First-principles data

crystal; case; method; remark; result
reaction RuO(dmpd)* → RuO* + dmpd* on Ru(10-15); dmpd: 2,4-dimethylpentadienyl; harmonic transition-state theory on rev-vdW-DF2; this method missed its lab check on barriers; "log10 of the forward rate coefficient in s⁻¹ at 200 °C 10.3; log10 of the forward rate coefficient in s⁻¹ at 300 °C 10.7; log10 of the forward rate coefficient in s⁻¹ at 400 °C 11.0; lg(k_rev/s⁻¹) at 300 °C, site-normalised, unit coverages 3.7"
reaction cyclo[C(CH3)N(CH3)SiN(CH3)]* → SiN(C(CH3)(NCH3))(CH3)* on Ir(111); -; harmonic transition-state theory on optB88-vdW//rev-vdW-DF2; the same calculation in rev-vdW-DF2 missed its lab check on barriers; "log10 of the forward rate coefficient in s⁻¹ at 200 °C 6.9; log10 of the forward rate coefficient in s⁻¹ at 300 °C 8.0; log10 of the forward rate coefficient in s⁻¹ at 400 °C 8.7; log10 of the reverse rate constant in s⁻¹ at 300 °C 5.8"
Rh(CH₂CHCH₂)(CO)₂* + O* -> Rh(CH₂CHCH₂)(CO)* + CO₂* on Rh (111); -; harmonic transition-state theory on RPBE//rev-vdW-DF2; "the path may rise further; only an estimate, as no saddle converged"; "lg(kf/s⁻¹) at 200 °C, site-normalised, unit coverages -5.7; lg(kf/s⁻¹) at 300 °C, site-normalised, unit coverages -2.4; lg(kf/s⁻¹) at 400 °C, site-normalised, unit coverages -0.1; lg(k_rev/s⁻¹) at 300 °C, site-normalised, unit coverages -2.7"
Al(CH₃)_ads + H_ads → Al_ads + CH₄_ads on the (321) surface of molybdenum; -; harmonic transition-state theory on r2SCAN+rVV10//rev-vdW-DF2; "the same calculation in rev-vdW-DF2 missed its lab check on barriers; a lower path, on which other bonds change too, may exist"; "lg(kf/s⁻¹) at 200 °C, site-normalised, unit coverages -7.4; lg(kf/s⁻¹) at 300 °C, site-normalised, unit coverages -3.7; lg(kf/s⁻¹) at 400 °C, site-normalised, unit coverages -1.1; lg(k_rev/s⁻¹) at 300 °C, site-normalised, unit coverages 0.7"